Computed values

With HSE06, we obtain for indium incorporated on the copper sublattice (InCu) in hexagonal delafossite YCuO$_2$ (1 out of 8) (remark: doubtful: it includes the strain energy of another functional's geometry) a substitution energy of 1.09 eV.
With DD-r2SCANH, we obtain for K2AuSb [Cmcm] a calculated widest band gap in the vicinity of the Fermi level of 1.823 eV and a calculated HOMO-LUMO energy gap ΔE$_{HL}$ of 1.823 eV.